DFT results

FrGaTe2 in I4/mcm by r²SCAN+rVV10 => ΔH_f -0.8 eV atom⁻¹
CrTe2 in P-3m1 by r²SCAN+rVV10 => D_calc 6.56 g/cm3, formation energy with respect to competing phases 72 meV/atom, cohesive energy 3.23 eV atom⁻¹, DOS at the Fermi level 0.55 per eV per atom
MgGa2Te4 in Pc by r²SCAN+rVV10 => atomic volume 32 Å3/atom
Sc3Hf3Hg2PbB8N in P31m by r2SCAN => D_calc 9.51 g/cm3, formation energy with respect to competing phases 84 meV/atom, cohesive energy 5.87 eV atom⁻¹, DOS at the Fermi level 0.22 per eV per atom
LiSc5Hf2(AsO4)8 in I-42m, (110) surface by r2SCAN (remark: may be polar) => surface energy per unit area 0.9 J m⁻²
CaSeO3 in P21/c by r²SCANh => calculated direct band gap 5.92 eV, D_calc 3.94 g/cm3, formation energy with respect to competing phases -88 meV/atom
ZrWMo in Imma by r2SCAN => G-modulus 76 GPa, elastic modulus (E) 204 GPa
Ba4SrO5 in I4/m, F on the O site by a hydrogen-like model (on r²SCAN's band mass) (remark: a hydrogen-like estimate) => depth of the deepest CTL from the closest band edge (HSE06 hybrid functional) 0.00 eV, HSE06 donor transition level of the dopant below the conduction-band minimum 0.00 eV